{"formula": "ordered W0.5Mo0.5Te2", "sg": "P21/m", "case": "(001)-plane biaxial strain: -1.2%", "xc": "rVV10", "remark": "doubtful", "energy difference ΔE with respect to the unstrained lattice [meV per atom]": 2.909}
{"formula": "delta2-MoN", "case": "(11-20)-plane biaxial strain: +2.25%", "xc": "PET-OMAD-S (machine-learned potential)", "energy difference ΔE with respect to the unstrained lattice [meV per atom]": 19.89, "⟨σ_∥⟩ (tension positive) [GPa]": 14.46}
{"formula": "K2Te", "sg": "Fm-3m", "case": "[001]–[110] shear strain: +6.75%", "xc": "LDA", "energy difference ΔE with respect to the unstrained lattice [meV per atom]": 4.325, "τ [GPa]": 0.494}
{"formula": "hexagonal BN", "case": "ε_biax = -1.5% in the (0001) plane, all other strains zero", "xc": "rev-vdW-DF2", "energy difference ΔE with respect to the unstrained lattice [meV per atom]": 14.36, "⟨σ_∥⟩ (tension positive) [GPa]": -17.47}